Computed values

Compound & System & Method & Remark & E$_{seg}$ relative to an interstitial site in bulk Ir (negative if bound) [eV] \\
\hline
fcc Ir Σ3(112)[1-10] symmetrical tilt grain boundary with C solute & substituting for Ir on the boundary plane, one solute atom per 0.72 nm² & r2SCAN & this method missed its lab check; the solute relaxes over 1 Å off that site & -0.37 \\